At the HSE06 level, Sr₂Ni₂Ru₂Si₃Ge (space group C2) ((001)-plane biaxial strain: -0.75%) shows a density of states within about 0.2 eV of the Fermi level of 0.241 states/eV per atom, an energy relative to the unstrained cell of 1.190 meV/atom and a mean in-plane stress, positive in tension of -1.518 GPa.
According to PBEsol, VCoGe (space group F-43m) (remark: doubtful) has a hole mass (harmonic mean over directions) of 1.428 m_e.
According to r2SCAN+D4, NH₄Cl phase III has a volume of 9.2 Å³ per atom.
According to WC, wurtzite-stannite Cu₂CdSiS₄ (+1.5% [010] uniaxial strain, lateral dimensions fixed) has a computed smallest direct gap of 1.199 eV. When unstrained Cu2CdSiS4 (orthorhombic, Pmn21) is measured, the band gap is 2.45 eV.
At the PBEsol level, Ba₂CaSi₆ (space group R3̄) shows a formation energy of -0.41 eV per atom.
According to PBEsol, Cs₃K₃BrCl₂I₃ (space group Cm) has a formation energy of -1.80 eV per atom.
At the MACE-MPA-0 (machine-learned potential) level, cubic perovskite BaNbO₃ (space group Pm3̄m) shows a formation energy of -2.91 eV per atom.
According to N12, NiFe₂ZnN (space group P4/mmm) (remark: without LO-TO splitting) has a highest zone-center phonon of 642 cm⁻¹.